crystal	space group	method	result
Ti2RuSi	Fm-3m, no. 225	DFT (r2SCAN)	density 6.41 g/cm³; energy above competing phases 362 meV/atom; cohesive energy 5.57 eV/atom; states at Fermi level 1.21 per eV per atom
NaRaP	Pnma, no. 62	the relaxation of a second structure type (r²SCAN)	calculated change of the functional's gap to the half-Heusler form -0.55 eV; change of volume to the half-Heusler form 17.3 %